Compound; Symmetry; Method; Result
K3SbTe3Se; R3m; HSE06 with spin-orbit coupling; "HSE06+SOC band gap 1.17 eV; HSE06 valence-band split-off gap Δso 0.446 eV; HSE06 spin-splitting energy ΔE at the VBM 9 meV; Rashba parameter at the valence band maximum (HSE06) 0.22 eV Å; HSE06 share of the spin texture along one axis near the VBM 50 %; overall proportion of VBM spin polarization along one axis from HSE06 50 %"
tetragonal C1 O1 Te1 Th2; I-4m2, No. 119; HSE06 with spin-orbit coupling; "HSE06+SOC band gap 1.48 eV; HSE06 spin-splitting energy ΔE at the VBM 126 meV; linear-in-k spin-splitting parameter of the valence band edge from HSE06 0.63 eV Å; relative weight of the Rashba component in the HSE06 valence-band-edge spin texture 0.00 %; HSE06 share of the spin texture along one axis near the VBM 70 %; overall proportion of VBM spin polarization along one axis from HSE06 35 %"